Within r2SCAN+rVV10//rev-vdW-DF2, HCOOH* → CHOH* + O* on Cp-precovered Ru(10-15) (1.8 Cp/nm²) (1.69 nm² cell) (remark: the same calculation in rev-vdW-DF2 missed its lab check on clean surfaces' barriers; any barrier to entering the layer is left out) is found to have a transition-state energy relative to the gas-phase reactant of -0.60 eV.
the reaction SiHCl₃* → SiCl₃* + H* on Si-terminated MnP-type RhSi(011) (axes b < a < c) precovered with 10.1 F per nm² (1.58 nm² cell) was studied in r2SCAN+rVV10//rev-vdW-DF2 (remark: the same calculation in rev-vdW-DF2 missed its lab check on clean surfaces' barriers; the layer has a lower arrangement that the search missed; the surface itself rearranges; counts from the reactant's rearranged layer; the top may be too high, as its layer is in a higher form than the reactant's; may include a further rebuilding of the surface; any barrier to entering the layer is left out), where its transition-state energy relative to the gas-phase reactant equals 0.05 eV.
Within rev-vdW-DF2, the reaction Rh(Me-amd)(CO)2* → Rh(Me-amd)(CO)* + CO* on Rh(111) precovered with 7.6 CO per nm² (1.57 nm² cell, Me-amd: N,N'-dimethylacetamidinate) (remark: this method missed its lab check on clean surfaces' barriers; any barrier to entering the layer is left out) is found to have a transition-state energy relative to the gas-phase reactant of -2.50 eV.
Within RPBE//rev-vdW-DF2, the reaction Co(iPr-amd)2* → Co(CH3CH(CH3)NC(CH2)NCH(CH3)CH3)(iPr-amd)* + H* on Si-terminated CoSi2(111) precovered with 0.7 iPr-amd per nm² (1.49 nm² cell, iPr-amd: N,N'-diisopropylacetamidinate) (remark: the barrier may be far too high, as the path may not begin at the reactant's lowest pose; may be bound too weakly, as this method favours another spin; the top lies below the separated reactants or products) is found to have a transition-state energy relative to the gas-phase reactant of 1.94 eV.
Ir(COD)(Cp)(ads) → Ir(cyclo[CCHCHCHCH])(COD)(ads) + H(ads) on Ir(211) (cod: 1,5-cyclooctadiene) was studied in optB88-vdW//rev-vdW-DF2 (remark: the same calculation in rev-vdW-DF2 missed its lab check; the barrier may be far too high, as the path may not begin at the reactant's lowest pose; DFT didn't follow the whole path), where its transition-state energy relative to the gas-phase reactant equals -2.65 eV.
Within r2SCAN+rVV10//rev-vdW-DF2, the reaction MoOCl4* → MoCl4* + O* on Mo(110) precovered with 10.7 CO per nm² (1.12 nm² cell) (remark: the same calculation in rev-vdW-DF2 missed its lab check on clean surfaces' barriers; the layer rearranges into a higher form than its reference, and a lower one may exist; any barrier to entering the layer is left out; only an estimate, as no saddle converged; the top lies below the separated reactants or products) is found to have a transition-state energy relative to the gas-phase reactant of -0.86 eV.
Within RPBE//rev-vdW-DF2, the elementary step Al(N(CH₃)₂)3(ads) → Al(N(CH₃)₂)2(ads) + N(CH₃)₂(ads) on Cl-precovered RuAl(100) (Al termination, 5.0 Cl nm⁻²) (1.61 nm² cell) (remark: the layer rearranges into a higher form than its reference, and a lower one may exist; any barrier to entering the layer is left out) is found to have a transition-state energy relative to the gas-phase reactant of 0.69 eV.
Within rev-vdW-DF2, the reaction TiCpCl3* → TiCpCl2* + Cl* on Al-terminated Al3Ti(110) precovered with 17.1 H per nm² (1.4 nm² cell) (remark: this method missed its lab check on clean surfaces' barriers; the layer rearranges into a higher form than its reference, and a lower one may exist; the search may have missed a lower arrangement of the layer; any barrier to entering the layer is left out) is found to have a transition-state energy relative to the gas-phase reactant of -0.89 eV.
Ta(CH₃)₃Cl₂(ads) → Ta(CH₂)(CH₃)₂Cl₂(ads) + H(ads) on TaSi₂(10-12) (Si termination, I precoverage 6.5 nm⁻²) (1.53 nm² cell) was studied in RPBE//rev-vdW-DF2 (remark: the surface itself rearranges; the layer rearranges into a higher form than its reference, and a lower one may exist; the search may have missed a lower arrangement of the layer), where its transition-state energy relative to the gas-phase reactant equals 3.96 eV.
the reaction Si₃H₈* → SiH₃SiH₂* + SiH₃* on Si-terminated NiSi₂(111) precovered with 7.8 CO per nm² (1.15 nm² cell) was studied in rev-vdW-DF2 (remark: this method missed its lab check on clean surfaces' barriers; the layer has a lower arrangement that the search missed; counts from the reactant's rearranged layer; the top may be too high, as its layer is in a higher form than the reactant's; the layer is metastable; only an estimate, as no saddle converged), where its transition-state energy relative to the gas-phase reactant equals 0.96 eV and its transition-state energy relative to that on the clean surface, both referenced to the gas phase equals 0.65 eV.